{"formula": "NbCoNiAl", "sg": "F-43m", "case": "-1% biaxial strain in the (001) plane", "xc": "PBEsol+DMFT", "largest lasting moment of a d shell in the paramagnet [μB]": 0.433, "largest instantaneous moment of a d shell [μB]": 1.716, "mass enhancement of the quasiparticles": 1.528}
{"formula": "Ni₂PdIn₂", "sg": "P3m1, trigonal", "case": "at the lattice parameters of Ni₂CuIn₂", "xc": "PBEsol+DMFT", "largest lasting moment of a d shell in the paramagnet [μB]": 0.098, "largest instantaneous moment of a d shell [μB]": 0.986, "mass enhancement of the quasiparticles": 1.323}
{"formula": "ordered MnSi₀.₅Ge₀.₅", "sg": "P2₁, monoclinic", "case": "under biaxial strain of -1.6% in the (001) plane", "xc": "PBEsol+DMFT", "largest lasting moment of a d shell in the paramagnet [μB]": 0.768, "largest instantaneous moment of a d shell [μB]": 2.020, "mass enhancement of the quasiparticles": 1.916}
{"formula": "RbCr₅S₈", "sg": "C2/m, monoclinic", "case": "+1.5% biaxial (001) strain at constant perpendicular cell length", "xc": "PBEsol+DMFT", "largest lasting moment of a d shell in the paramagnet [μB]": 3.092, "largest instantaneous moment of a d shell [μB]": 3.309}
{"formula": "Mn₄CoAl₅", "sg": "P4/mmm, tetragonal", "case": "under biaxial strain of +0.5% in the (001) plane", "xc": "PBEsol+DMFT", "largest lasting moment of a d shell in the paramagnet [μB]": 2.556, "largest instantaneous moment of a d shell [μB]": 2.962}
{"formula": "RuAl2", "sg": "I4/mmm", "case": "-2% uniaxial strain along [110]", "xc": "PBEsol+DMFT", "largest lasting moment of a d shell in the paramagnet [μB]": 0.000, "largest instantaneous moment of a d shell [μB]": 1.376, "mass enhancement of the quasiparticles": 1.088}
{"formula": "MnCo₇", "sg": "P6̄m2, hexagonal", "xc": "PBEsol+DMFT", "largest lasting moment of a d shell in the paramagnet [μB]": 1.550, "largest instantaneous moment of a d shell [μB]": 2.533, "mass enhancement of the quasiparticles": 1.986}
{"formula": "TaMoS₂Se₂", "sg": "R3m, rhombohedral", "xc": "PBEsol+DMFT", "largest lasting moment of a d shell in the paramagnet [μB]": 0.000, "largest instantaneous moment of a d shell [μB]": 1.755, "mass enhancement of the quasiparticles": 1.007}